First-principles data

According to r2SCAN, LiTiAs [Pnma] has a net magnetic moment μ of 0.00 μB/atom.

According to r2SCAN+U, LiNbO3-type FeInO$_3$ has a net magnetic moment μ of 0.00 μB/atom.

According to HSE06+D3, CsAgSe [P4/nmm] has a net magnetic moment μ of 0.00 μB/atom.

According to r2SCAN, UN2 [Fm-3m] has a net magnetic moment μ of 0.00 μB/atom.

According to r2SCAN+rVV10, ScMoCrGa [P4$_2$/mmc] has a net magnetic moment μ of 0.00 μB/atom.

At the r2SCAN level, CaAuBi [F$\bar{4}$3m] shows a net magnetic moment μ of 0.00 μB/atom.

At the r2SCAN+rVV10 level, CsKSn$_2$ [C2/c] shows a net magnetic moment μ of 0.00 μB/atom.

At the HSE06 level, ZnBe4S5 [Cmc21] shows a net magnetic moment μ of 0.00 μB/atom.